CdHgSe2 [R-3m] by SCAN+rVV10 → DOS within ~0.4 eV of EF 0.383 states/eV per atom
ZrTaSeTe3 [P3m1] by r²SCAN+D3(BJ) → DOS within ~0.4 eV of EF 0.415 states/eV per atom
Ta4Pt4SiGe3 [Pm] by DFT (LDA) → DOS within ~0.4 eV of EF 0.501 states/eV per atom
TaCo4Cu [F-43m] by MS2 → DOS within ~0.4 eV of EF 0.647 states/eV per atom, spin polarization ratio near the Fermi energy 0.58 %, largest local magnetic moment (spin contribution) 0.834 μB